{"formula": "alpha-Ga2O3", "sg": "R-3c", "case": "N on O's site, charge +5, N relaxed off the site, like an interstitial beside a vacancy", "xc": "r2SCAN", "on-site force constant of N (softest direction) [eV/Å²]": 5.7, "on-site force constant of N (intermediate direction) [eV/Å²]": 50.3, "on-site force constant of N (stiffest direction) [eV/Å²]": 51.3}
{"formula": "monoclinic ZrO2", "sg": "P21/c", "case": "Si on Zr's site next to Ti on Zr's site, charge -1, spin 1/2, about C1 symmetry, nucleus: Zr with 7 O at 2.06 to 2.29 Å, 3.34 Å from the atom with the most spin", "xc": "DD-PBE0 on HSE06 geometries", "remark": "not checked against measurements", "quadrupole coupling eQVzz/h of ⁹¹Zr [MHz]": -22.0}
{"formula": "the reaction Si2H6* → SiH3SiH2* + H* on Si-terminated tetragonal MoSi2(112) precovered with 4.0 PF3 per nm²", "case": "1.24 nm² cell", "xc": "rev-vdW-DF2", "remark": "this method missed its lab check on clean surfaces' barriers; the layer has a lower arrangement that the search missed; the surface itself rearranges; counts from the reactant's rearranged layer; the top may be too high, as its layer is in a higher form than the reactant's; the search may have missed a lower arrangement of the layer", "energy of the transition state relative to the gas-phase reactant [eV]": -0.01}
{"formula": "4H-SiC (11-20), clean", "case": "C atom (in CH3; bonded to 3 H, and to Si of the surface) of reacted GaMe3 (split into C2H6Ga (on C) and CH3 (on Si)), 0.93 nm⁻² coverage", "xc": "PBEsol ΔSCF on r²SCAN+rVV10 geometries", "remark": "not checked against measurements; other products may be lower", "core-level C 1s binding-energy shift (relative to C bonded to 3 H and Ga in gaseous GaMe3) [eV]": -0.90}
{"formula": "BaSnO3", "sg": "Pm-3m", "case": "(100) surface, cubic perovskite structure, 16.5 Å slab, relaxed in the 1×1 cell, cut between atomic planes 2.07 Å apart, with Ba and O outermost on one side and Sn and O on the other, on the side cut with Sn and O outermost, for the outermost O atom", "xc": "r2SCAN", "remark": "may depend on the slab's thickness", "outward displacement from the bulk site [Å]": -0.03, "lateral displacement from the bulk site [Å]": 0.00, "Bader charge [e]": -1.28, "shortest O-Sn distance [Å]": 2.067}
{"formula": "formation of NO* and N* from N2O* on the Rh(111) slab with EtCp preadsorbed at a surface density of 1.9 nm⁻²", "case": "1.57 nm² of surface per periodic cell", "xc": "rev-vdW-DF2", "remark": "this method missed its lab check on clean surfaces' barriers", "activation barrier from the adsorbed reactant [eV]": 0.46, "reverse activation barrier from the separately adsorbed products [eV]": 2.21, "energy of the transition state relative to the gas-phase reactant [eV]": -0.38}
{"formula": "aminated monoclinic-phase HfO2(001) surface with 3.8 nm⁻² bridging NH2 plus 3.8 nm⁻² bridging OH", "case": "band of the O-H stretch of hydrogen-bonded OH bonded to two Hf and Mo (one mode per cell) at the reacting site after the step N-H* + MoO2Cl2 → N-MoO2Cl* + HCl, cell covering 1.1 square nanometres", "xc": "rev-vdW-DF2", "remark": "not checked against measurements; the product may have lower forms", "infrared intensity (per cell, field normal to the surface) [km/mol]": 3.1}
{"formula": "nitrided SiO2 on the (0001) and (000-1) faces of 4H-SiC", "case": "C atom (bonded to 4 Si at 1.81 to 1.98 Å; 2.8 Å from the defect's centre; 1.3 Å into the 4H-SiC from the interface at the Si face (0001) of 4H-SiC) at interstitial H (charge +1; 1.5 Å into the amorphous SiO2 from the interface at the Si face (0001) of 4H-SiC) in a stack", "xc": "PBEsol ΔSCF on HSE06 geometries", "remark": "atoms' shifts narrowly missed their lab check; one small model of the interface; includes a wider rearrangement of the stack; atoms move off their sites", "core-level C 1s binding-energy shift (relative to the mean line inside the 4H-SiC without the defect) [eV]": 0.98, "initial-state part of the C 1s shift (relative to the mean line inside the 4H-SiC without the defect) [eV]": 1.01, "final-state (screening) part of the C 1s shift (relative to the mean line inside the 4H-SiC without the defect) [eV]": -0.03}
{"formula": "nickel monoaluminide", "sg": "Pm-3m, no. 221", "case": "random distribution of Si on the Al sublattice, concentration 24% on the aluminum sublattice, 11.8 per 100 sites overall", "xc": "PBEsol", "shortest distance from Si to the nearest Si [Å]": 2.85, "shortest distance from Si to the nearest Al [Å]": 2.74, "shortest distance from Si to the nearest Ni [Å]": 2.33, "shortest distance from Al to the nearest Al [Å]": 2.74, "shortest distance from Al to the nearest Ni [Å]": 2.41, "shortest distance from Ni to the nearest Ni [Å]": 2.57}
{"formula": "CH3 adsorbed on Al-terminated RuAl(100) precovered with 1.9 dmbd per nm²", "case": "1.61 nm² cell, dmbd: 2,3-dimethylbutadiene", "xc": "optB88-vdW//rev-vdW-DF2", "remark": "the same calculation in rev-vdW-DF2 missed its lab check on clean surfaces; the clean surface's cell may differ in width", "change in adsorption energy from the clean surface (positive if weaker) [eV]": 0.00}
{"formula": "ordered Ga0.25Al0.75P", "sg": "P-43m, no. 215", "case": "substitutional chromium impurity at the gallium site (CrGa), chemically ordered alloy", "xc": "HSE06", "remark": "this method missed its lab check on levels", "emission width at 300 K (hole capture at charge -1) [eV]": 0.27}
{"formula": "In-Zn-O in the amorphous phase (In:Zn at. ratio 1:1)", "case": "Zn atom (bonded to 4 O; 2.64 Å from the defect) at interstitial H (charge -1; as a hydroxyl; nearest metals Zn at 2.4 Å, Zn at 2.5 Å, Zn at 2.6 Å, Zn at 2.8 Å and In at 3.3 Å)", "xc": "LAK on r²SCAN geometries", "remark": "such values missed their lab check; a learned potential made the glass; it may ionize in a larger cell; metals trap two of the electrons, and in HSE06 such forms are almost never as stable as charge +1; the sign means little, as η is near 1", "quadrupole coupling C_Q of ⁶⁷Zn [MHz]": 14.0}
{"formula": "interstitial H in amorphous In-Y oxide (In:Y = 5:1)", "case": "charge -1, with H bonded to In at 2.00 Å, In at 2.07 Å, and 2.51 Å from the nearest O", "xc": "r2SCAN", "remark": "a learned potential made the glass; this method's wavenumbers just missed their lab check", "highest harmonic wavenumber of H [cm-1]": 1220, "Bader charge of H [e]": -0.51}
{"formula": "interstitial H in a stack of amorphous SiO2 between TaN(001) electrodes with 4.0 extra O per nm²", "case": "located in the electrode at a distance of 3.2 Å from interface #1, areal concentration 8.0×10¹³ cm⁻²", "xc": "HSE06", "remark": "one site in one model", "Bader charge of the H atom [e]": -0.51}
{"formula": "SiO2 (amorphous, ordinary density, from bond switching)", "case": "one HF molecule, at one cell's bottleneck, in a ring of 7 Si and 7 O atoms, centred 2.45 Å from the nearest atom of the undisturbed glass, closest contact H to O 1.62 Å", "xc": "r²SCAN+rVV10", "remark": "not checked against measurements; the glass is a bond-switching model", "barrier to permeation (highest point of the easiest path through the glass, relative to the free gas) [eV]": -0.10, "barrier to diffusion (highest point of the easiest path through the glass, relative to the lowest site) [eV]": 0.40, "zero-point correction to the barrier to permeation [eV]": 0.08}
{"formula": "Ge vacancy near the GeO2/Ge(001) interface", "case": "7.9 Å into Ge from interface 1, 4-fold Ge-coordinated site", "xc": "HSE06", "remark": "one site in one model; one charge is only metastable; not converged with the cell's size; this method missed its lab check", "vertical level above valence band of Ge (charge -2 to -3) [eV]": 0.80, "relaxation energy after the vertical transition (charge -2 to -3) [eV]": 0.12, "vertical level above valence band of Ge (charge -3 to -2) [eV]": 0.61, "relaxation energy after the vertical transition (charge -3 to -2) [eV]": 0.07, "mass-weighted displacement ΔQ between the charge states (-2/-3) [amu^½ Å]": 2.6}
{"formula": "amorphous In-Ga-Zn-O (In:Ga:Zn = 1:3:2)", "case": "O atom (neighbours Zn at 1.89 Å (which has 3 O), Zn at 1.96 Å (4 O), Zn at 2.00 Å (4 O), Zn at 2.10 Å (4 O); 2.46 Å from the defect) at an O vacancy (charge +2; the missing O was bonded to 1 In, 1 Ga and 2 Zn; nearest metals Ga at 1.9 Å, Zn at 2.3 Å, Zn at 2.3 Å, In at 2.8 Å and Zn at 3.4 Å), broadening = 1 eV, energy calibrated to expt. ZnO peak", "xc": "r²SCAN with a full core hole", "remark": "not checked against measurements; a learned potential made the glass", "peak cross-section of the O K-edge absorption (1st of 4 peaks) [Mb]": 0.99, "peak cross-section of the O K-edge absorption (2nd of 4 peaks) [Mb]": 0.97, "peak cross-section of the O K-edge absorption (3rd of 4 peaks) [Mb]": 0.47, "peak cross-section of the O K-edge absorption (4th of 4 peaks) [Mb]": 0.41}
{"formula": "ditantalum nitride", "sg": "P-31m, no. 162", "case": "germanium diffusion by exchange with a vacancy, substitutional on the Ta site, paired with V_Ta", "xc": "r2SCAN", "Bader charge of Ge (at the transition state) [e]": -0.16, "magnetic moment of Ge (at the transition state) [μB]": 0, "relaxation volume (at the transition state) [Å³]": 0.3, "shortest Ge-N distance (at the transition state) [Å]": 2.12, "shortest Ge-Ta distance (at the transition state) [Å]": 2.73}
{"formula": "perovskite SrHfO3 with 1 Zn_Hf and 2 Nb_Hf substitutions in 8 formula units", "case": "lowest-energy arrangement found, stress-free, space group P-1, pseudocubic axes with a ≤ b ≤ c, single domain at 0 K, clamped strain", "xc": "r²SCAN+rVV10 with PBEsol's Born charges and ε∞", "remark": "not checked against measurements", "permittivity between fields of ±1 MV/cm (along b)": 37.4, "polarization induced by 1 MV/cm (along b) [μC/cm²]": 3.22, "energy density stored at 1 MV/cm (along b) [J/cm³]": 1.60}
{"formula": "Mo at the Σ5(001) twist GB in fcc Ir", "case": "on Ir sites, solute coverage 1.35 atoms/nm²", "xc": "LAK + Landauer transport", "remark": "the same calculation in r2SCAN missed its lab check on pure metals' clean boundaries; may not be converged", "specific resistance added to the clean boundary's [fΩ m²]": 0.060, "specific resistance [fΩ m²]": 0.683, "mean electron reflection probability [%]": 57.7, "Landauer conductance per area [×10¹⁵ S/m²]": 0.8436}
{"formula": "α-aluminium oxide", "case": "substitutional platinum impurity at the aluminum site (PtAl), charge state -3, Pt relaxed off-center", "xc": "HSE06", "distance from Pt to O (the nearest O among the neighbors of Pt and of its starting site) [Å]": 1.95, "stretching force constant between Pt and O (the nearest O among the neighbors of Pt and of its starting site) [eV/Å²]": 22.4, "distance from Pt to O (the 2nd nearest O among the neighbors of Pt and of its starting site) [Å]": 1.98, "stretching force constant between Pt and O (the 2nd nearest O among the neighbors of Pt and of its starting site) [eV/Å²]": 19.7, "distance from Pt to O (the 3rd nearest O among the neighbors of Pt and of its starting site) [Å]": 2.33, "stretching force constant between Pt and O (the 3rd nearest O among the neighbors of Pt and of its starting site) [eV/Å²]": 4.4}
{"formula": "germanium", "sg": "Fd-3m, no. 227", "case": "Au_Ge at the 90° Shockley partial, Burgers vector 1/6⟨112⟩, line along ⟨110⟩, glide plane (111), core structure: glide set, with the double-period reconstruction, one defect per 16.1 Å of line", "xc": "HSE06 on r²SCAN geometries", "remark": "not checked against measurements; an electronic state is unsure", "most stable charge state (at the core, Fermi level at mid-gap) [e]": -1, "most stable charge state (in the bulk, Fermi level at mid-gap) [e]": -1, "transition level above the bulk valence band (+1/0, in the bulk) [eV]": 0.11, "transition level above the bulk valence band (0/-1, in the bulk) [eV]": 0.22, "transition level above the bulk valence band (-1/-2, in the bulk) [eV]": 0.61, "transition level above the bulk valence band (-2/-3, in the bulk) [eV]": 0.77}
{"formula": "polar orthorhombic HfO2 (space group Pca2_1) with 12.5% of the cations replaced by Al and 6.25% by W", "case": "cell relaxed to zero stress, single Hf26Al4W2O64 SQS, all units switched together via the tetragonal structure", "xc": "PBEsol", "remark": "not checked against measurements; the tetragonal structure is distorted", "energy of the reversed state relative to the start, with the dopants left in place [meV per formula unit]": -14.2, "spontaneous polarization (half the charge switched along c) [μC/cm²]": 41.3}
{"formula": "non-crystalline Hf2Si2O5N2", "case": "reaction Si-O + NH3 → Si-NH2 + H-O of one molecule with one Si-O bond, reacting bond Si–O, d = 1.59 Å, one site picked for a low TS, attacked Si: 3 O, 1 N neighbours, leaving O: 1 Si, 1 Hf neighbours at 132° to the bond", "xc": "r²SCAN+rVV10", "remark": "this method missed its lab check on reaction energies; a learned potential made the glass; other bonds change too; the search is unsure in glasses with a metal", "free energy of reaction (each gas at 1 bar, 25 °C) [eV]": 0.55, "free energy of reaction (each gas at 1 bar, 400 °C) [eV]": 1.21, "free energy of reaction (each gas at 1 bar, 900 °C) [eV]": 2.05}
{"formula": "reaction HF* → F* + H* on Si-terminated HfSi(210) (axes b < c < a)", "xc": "harmonic transition-state theory on RPBE//rev-vdW-DF2", "log10 of the forward rate constant in s⁻¹ (200 °C)": 13.0, "log10 of the forward rate constant in s⁻¹ (300 °C)": 12.9, "log10 of the forward rate constant in s⁻¹ (400 °C)": 12.9, "log10 of the backward rate constant in s⁻¹ (300 °C, per site at unit coverages)": 1.4, "log10 of the reaction probability per collision from the gas (300 °C)": 0.0}
{"formula": "tetragonal germanium oxide", "case": "arsenic-nitrogen pair (AsGe–NO), charge +1, spin 1/2, about Cs symmetry, nucleus: N with 1 As at 1.88 Å and 2 Ge at 1.93 to 1.97 Å, part of the defect and with the most spin", "xc": "HSE06", "isotropic ¹⁴N hyperfine coupling a [MHz]": 35.3, "axial ¹⁴N hyperfine coupling b (A∥ = a + 2b) [MHz]": 42.5, "quadrupole coupling eQVzz/h of ¹⁴N [MHz]": 3.30, "field-gradient asymmetry η": 0.75, "net spin on the atom (in its Voronoi cell) [electrons]": 0.892, "net s spin on the atom (in its PAW sphere) [electrons]": 0.024}
{"formula": "In-Zn-O in the amorphous phase (In:Zn at. ratio 2:1)", "case": "Zn atom (bonded to 4 O; 3.00 Å from the defect) at interstitial H (charge -1; as H on metal; nearest metals Zn at 1.6 Å, Zn at 2.2 Å, Zn at 2.7 Å, In at 2.8 Å and Zn at 3.0 Å)", "xc": "r2SCAN", "remark": "such values missed their lab check; a learned potential made the glass; usually not the lowest form at this charge; includes a lasting rearrangement of the glass", "quadrupole coupling C_Q of ⁶⁷Zn [MHz]": 22.6, "field-gradient asymmetry η": 0.34}
{"formula": "gaseous Si(SiH3)3", "case": "name: tris(silyl)silicon", "xc": "binary-encounter-Bethe (BEB) theory on Hartree-Fock orbitals with an ωB97M-V threshold", "remark": "this method missed its lab check", "peak total electron-impact ionization cross section [Å²]": 16.9}
{"formula": "amorphous In-Ga-Zn oxide (In:Ga:Zn = 10:1:1)", "case": "O atom (bonded to 4 In; 1.64 Å from the defect) at an O vacancy (charge +2; the missing O was bonded to 4 In; nearest metals In at 2.0 Å, In at 2.2 Å, In at 2.3 Å, In at 2.3 Å and Ga at 3.4 Å)", "xc": "r2SCAN", "remark": "not checked against measurements; a learned potential made the glass; without the cell's charged background, about 0.2 eV higher per unit of positive charge; with the core hole its sign may differ", "initial-state O 1s binding-energy shift (relative to its element's mean in the defect-free film) [eV]": 0.38, "initial-state O 1s binding-energy shift (relative to the same atom without the defect) [eV]": 0.40}
{"formula": "scandium mononitride", "sg": "Fm-3m, no. 225", "case": "pure shear stress on the (111) plane in the [11-2] direction", "xc": "r2SCAN", "remark": "past the first instability in r2SCAN", "distance between the Sc-N neighbours that the load stretches most (at 31.5% shear strain) [Å]": 2.520, "distance between the Sc-N neighbours that the load stretches most (at 35% shear strain) [Å]": 2.561, "distance between the Sc-N neighbours that the load stretches most (at 38.5% shear strain) [Å]": 2.604, "distance between the Sc-N neighbours that the load stretches most (at 42% shear strain) [Å]": 2.648, "distance between the Sc-N neighbours that the load stretches most (at 45.5% shear strain) [Å]": 2.694, "distance between the Sc-N neighbours that the load stretches most (at 49% shear strain) [Å]": 2.741}
{"formula": "(0001) face of beta-Si3N4 carrying 6.0 NH2 sites and 6.0 NH sites per nm²", "case": "band of the antisymmetric N-H stretch of weakly hydrogen-bonded NH2 bonded to Hf and Si (the higher in wavenumber of 2 such; one mode per cell) at the reacting site after the step N-HfCl2(NH2)* + NH3 → N-HfCl(NH2)2* + HCl (earlier: HfCl4 binds at N-H and loses Cl as HCl, then NH3 replaces the grafted group's Cl with NH2, releasing HCl), cell covering 1.5 square nanometres", "xc": "r²SCAN+rVV10", "remark": "not checked against measurements; the product may have lower forms", "infrared intensity (per cell, field normal to the surface) [km/mol]": 6.2}
{"formula": "wurtzite gallium(III) nitride", "case": "beryllium-manganese pair (BeGa–MnGa), charge +1, spin 1, about Cs symmetry, nucleus: Ga with 4 N at 1.93 to 2.03 Å, 3.22 Å from the atom with the most spin, mean of 2 alike", "xc": "DD-PBE0 on HSE06 geometries", "remark": "the isotropic part lacks core polarization", "isotropic ⁶⁹Ga hyperfine coupling a [MHz]": 21.0, "axial ⁶⁹Ga hyperfine coupling b (A∥ = a + 2b) [MHz]": 1.48}